Computed values

According to HSE06 (relaxed in HSE06), an interstitial N2 molecule in amorphous InGaZnO4 (cooled at 270 K/ps) (remark: a learned potential made the glass; not checked against measurements; a lower hop is often missed; one hop doesn't show how mobile it is) has a SD of the minimum one-step N$_2$ hopping barrier across sites bordering voids (charge state 0) of 0.97 eV.
At the HSE06 (relaxed in HSE06) level, molecular O$_2$ at an interstitial site in a-Ga-Zn-O (Ga:Zn atomic ratio 1:2) (remark: a learned potential made the glass; not checked against measurements; it may sooner change its charge at most sites; a lower hop is often missed; one hop doesn't show how mobile it is; the sites that gave a value needn't be typical) shows a SD of the minimum one-step O$_2$ hopping barrier across sites bordering voids (charge state 0) of 0.65 eV.